{"formula": "amorphous AlLaOx (Al:La = 54:46)", "xc": "r2SCAN+rVV10", "remark": "a learned potential made the glass", "mass density ρm [g/cc]": 4.829, "tensile modulus [GPa]": 98.293, "avg. CN of cations": 5.471, "mean nearest-neighbour bond distance [Å]": 2.193, "ΔEf [eV/atom]": -3.486}
{"formula": "amorphous Te0.76Ge0.14Se0.1", "xc": "r2SCAN+rVV10", "remark": "a learned potential made the glass", "mass density ρm [g/cc]": 5.393, "tensile modulus [GPa]": 18.188, "⟨CN⟩": 2.403, "mean nearest-neighbour bond distance [Å]": 2.698, "ΔEf [eV/atom]": 0.060}
{"formula": "amorphous Si0.77B0.12Zr0.11Ox", "xc": "r2SCAN+rVV10", "remark": "a learned potential made the glass", "dens. [g/cc]": 2.52}
{"formula": "amorphous zirconium silicon oxynitride (Zr0.51Si0.49O1.15N0.567)", "xc": "r2SCAN+rVV10", "remark": "a learned potential made the glass", "dens. [g/cc]": 4.25}
{"formula": "amorphous Zn0.48Hf0.26Sn0.16Ga0.1Ox", "xc": "r2SCAN+rVV10", "remark": "a learned potential made the glass", "mass density ρm [g/cc]": 6.964, "tensile modulus [GPa]": 114.693, "avg. CN of cations": 5.079, "mean nearest-neighbour bond distance [Å]": 2.032, "ΔEf [eV/atom]": -2.315}
{"formula": "amorphous In0.84Sn0.11Al0.05Ox", "xc": "r2SCAN+rVV10", "remark": "a learned potential made the glass", "mass density ρm [g/cc]": 6.709, "tensile modulus [GPa]": 110.359, "avg. CN of cations": 5.606, "mean nearest-neighbour bond distance [Å]": 2.135, "ΔEf [eV/atom]": -1.851}
{"formula": "amorphous In0.45Sn0.4W0.15Ox", "xc": "r2SCAN+rVV10", "remark": "a learned potential made the glass", "dens. [g/cc]": 6.78}
{"formula": "amorphous aluminum calcium boron oxynitride (Al0.37Ca0.32B0.31O1.204N0.091)", "xc": "r2SCAN+rVV10", "remark": "a learned potential made the glass", "mass density ρm [g/cc]": 2.721, "tensile modulus [GPa]": 80.624, "avg. CN of cations": 4.500, "mean nearest-neighbour bond distance [Å]": 1.980, "ΔEf [eV/atom]": -2.944}
{"formula": "amorphous Fe0.65B0.29P0.06", "xc": "r2SCAN meta-GGA", "remark": "a learned potential made the glass", "dens. [g/cc]": 6.97}
{"formula": "amorphous Si55B45 oxide", "xc": "r2SCAN+rVV10", "remark": "a learned potential made the glass", "mass density ρm [g/cc]": 2.093, "tensile modulus [GPa]": 42.308, "avg. CN of cations": 3.547, "mean nearest-neighbour bond distance [Å]": 1.523, "ΔEf [eV/atom]": -2.779}
{"formula": "amorphous Ta0.44Ti0.3Si0.21La0.05Ox", "xc": "r2SCAN+rVV10", "remark": "a learned potential made the glass", "mass density ρm [g/cc]": 5.578, "tensile modulus [GPa]": 89.812, "avg. CN of cations": 5.337, "mean nearest-neighbour bond distance [Å]": 1.931, "ΔEf [eV/atom]": -3.118}
{"formula": "amorphous Si61Al39 oxide", "xc": "r2SCAN+rVV10", "remark": "a learned potential made the glass", "dens. [g/cc]": 2.39}
{"formula": "amorphous Hf0.31Al0.29Ti0.26Ta0.14Ox", "xc": "r2SCAN+rVV10", "remark": "a learned potential made the glass", "mass density ρm [g/cc]": 6.377, "tensile modulus [GPa]": 144.681, "avg. CN of cations": 5.644, "mean nearest-neighbour bond distance [Å]": 1.974, "ΔEf [eV/atom]": -3.367}
{"formula": "amorphous hafnium yttrium zirconium oxynitride (Hf0.67Y0.19Zr0.14O0.818N0.725)", "xc": "r2SCAN+rVV10", "remark": "a learned potential made the glass", "dens. [g/cc]": 8.41}
{"formula": "amorphous silicon calcium oxynitride (Si0.63Ca0.37O0.884N0.497)", "xc": "r2SCAN+rVV10", "remark": "a learned potential made the glass", "mass density ρm [g/cc]": 2.861, "tensile modulus [GPa]": 108.155, "avg. CN of cations": 4.744, "mean nearest-neighbour bond distance [Å]": 2.033, "ΔEf [eV/atom]": -2.443}
{"formula": "amorphous Hf0.5La0.5Ox", "xc": "r2SCAN+rVV10", "remark": "a learned potential made the glass", "mass density ρm [g/cc]": 7.731, "tensile modulus [GPa]": 109.445, "avg. CN of cations": 6.593, "mean nearest-neighbour bond distance [Å]": 2.308, "ΔEf [eV/atom]": -3.770}